{"formula": "orthorhombic Ta4Pd3Pt3", "sg": "Cmmm, #65", "xc": "r²SCAN", "calculated bandgap [eV]": 0.00}
{"formula": "tetragonal BaCuGe3", "sg": "I4mm, #107", "case": "constrained to the BaAuGe3 lattice", "xc": "HSE12", "calculated bandgap [eV]": 0.00}
{"formula": "orthorhombic Ta3Mo5", "sg": "Amm2, #38", "xc": "HSE", "calculated bandgap [eV]": 0.00}
{"formula": "orthorhombic Cd3BeSeTe3", "sg": "Pmm2, #25", "case": "constrained to the Hg3BeSeTe3 lattice", "xc": "HSE", "calculated bandgap [eV]": 1.78}